Task: estimate the PBEsol result for BaLaTi2O6 (P4/mmm) (at 5 GPa).
Answer: computed band gap 0.00 eV

Q: What does evGW0@r2SCAN give for Cd2Zn3Se3Te2 (R3m)?
A: The computed band gap is 1.09 eV.